Zr₂CoSi₂ (C2/m), +0.8% uniaxial deformation along [010]; optB86b-vdW; D(E) averaged from about 0.2 eV below to about 0.2 eV above EF 0.719 states/eV per atom
Mg₃CdTeS₃ (R3m), +1% axial strain along [11-20] at fixed cross-section; r2SCAN50; computed band gap 4.80 eV